Calculated properties

Compound  Space group  Theory  Remark  Result
MnAlSbS  R3m  r²SCAN+SOC  not the ground state  magnetization M 1.25 Bohr magnetons per atom
Sc2STe2  Cm  r²SCAN+D3(BJ)  -  volume per atom 26.8 A^3/atom